{"compound": "Sr4Nb2TiPbO12", "space_group": "P4/mmm", "method": "revPBE", "remark": "doubtful: it includes the strain energy of another functional's geometry", "ΔH_mix relative to Sr2NbTiO6 (P4/mmm) and Sr2NbPbO6 (P4/mmm) [meV atom⁻¹]": 5.284}